Computed values

crystal & symmetry & case & functional & remark & result \\
\hline
monoclinic SiGe & P2$_{1}$, #4 & -1% strain applied along the [100] axis & GFN1-xTB (tight binding) & - & energy difference ΔE with respect to the unstrained lattice 0.848 meV per atom; uniaxial stress (tension positive) -1.281 GPa \\
27R-carborundum & - & +1% strain applied along the [0001] axis & GFN1-xTB (tight binding) & - & energy difference ΔE with respect to the unstrained lattice 1.481 meV per atom; uniaxial stress (tension positive) 4.189 GPa \\
rhombohedral PtNi & R$\bar{3}$m, #166 & (11$\bar{2}$0)-plane biaxial strain: +1%, cell clamped out of plane & MEAM (force field) & - & energy difference ΔE with respect to the unstrained lattice 4.080 meV per atom; mean in-plane stress σ$_{∥}$ (positive = tensile) 4.818 GPa \\
tetragonal B$_{2}$PAs & P$\bar{4}$m2, #115 & (100)-plane biaxial strain: +1.5%, cell clamped out of plane & GFN1-xTB (tight binding) & - & energy difference ΔE with respect to the unstrained lattice 6.930 meV per atom; mean in-plane stress σ$_{∥}$ (positive = tensile) 5.708 GPa \\
rhombohedral Al$_{2}$PAs & R$\bar{3}$m, #166 & (0001) plane strained biaxially by +1.6% & GFN1-xTB (tight binding) & - & energy difference ΔE with respect to the unstrained lattice 3.038 meV per atom; mean in-plane stress σ$_{∥}$ (positive = tensile) 1.968 GPa \\
anatase titanium(IV) oxide & I4$_{1}$/amd, #141 & (100)-plane biaxial strain: +2%, cell clamped out of plane & GFN1-xTB (tight binding) & - & energy difference ΔE with respect to the unstrained lattice 6.155 meV per atom; mean in-plane stress σ$_{∥}$ (positive = tensile) 4.568 GPa \\
tetragonal Pt$_{8}$NiPd & P4/m, #83 & (001) plane strained biaxially by +1.6% & HSE06 & doubtful & energy difference ΔE with respect to the unstrained lattice 6.236 meV per atom; mean in-plane stress σ$_{∥}$ (positive = tensile) 3.965 GPa \\
rhombohedral Mg$_{2}$Cd$_{3}$Te$_{5}$ & R3m, #160 & (10$\bar{1}$0)-plane biaxial strain: -3%, cell clamped out of plane & PET-OMat-S+D3(BJ) (machine-learned potential) & - & energy difference ΔE with respect to the unstrained lattice 17.51 meV per atom; mean in-plane stress σ$_{∥}$ (positive = tensile) -2.921 GPa \\
Ga4Sb3P & P-43m & -4.5% uniaxial strain along [111], other dimensions held & LAK & - & energy difference ΔE with respect to the unstrained lattice 21.68 meV per atom; uniaxial stress (tension positive) -5.755 GPa \\
rhombohedral InGa$_{4}$P$_{3}$As$_{2}$ & R3m, #160 & +1.5% axial strain along [11$\bar{2}$0] at fixed cross-section & r2SCAN & - & energy difference ΔE with respect to the unstrained lattice 2.227 meV per atom; uniaxial stress (tension positive) 2.102 GPa \\
orthorhombic GaAl$_{4}$N$_{5}$ & Immm, #71 & -3% strain applied along the [010] axis & r2SCAN & - & energy difference ΔE with respect to the unstrained lattice 9.328 meV per atom; uniaxial stress (tension positive) -12.12 GPa \\
alpha-SnS & Pnma & -2.25% uniaxial strain along [010], other dimensions held & LDA & doubtful: it relaxed to a cell whose proportions differ from the given one's by over 8% & energy difference ΔE with respect to the unstrained lattice 3.992 meV per atom; uniaxial stress (tension positive) -2.497 GPa \\